First-principles data

crystal	space group	theory	remark	enthalpy of formation [eV atom⁻¹]
Al2SeS	P-6m2	PET-MAD-S 1.6+D3(BJ) (machine-learned potential)	-	-0.93
Fe4 Mn3 Ni1	C2/m	SevenNet-0 (machine-learned potential)	doubtful: it relaxed to a cell whose proportions differ from the given one's by over 8%	0.08